Calculated properties

rutile TiO2, (101) film clamped to the lattice of SnO2, space group P1, the ideal rutile cell's axes, single domain at 0 K and fixed strain; r2SCAN+rVV10 with PBEsol's Born charges and ε∞ (remark: this method missed its lab check; functionals disagree on how polar it is; the cell is polar, so this may be a frozen ferroelectric's response; r2SCAN+rVV10 missed a lab check of how strain shifts anatase's soft mode; undoped rutile TiO2 comes out much too soft); through-thickness polarization induced by a 1 MV/cm field (polarity with the stronger response): 11.14 μC cm⁻²; ESD (1 MV/cm, field normal to film, softer sense): 5.67 J/cm³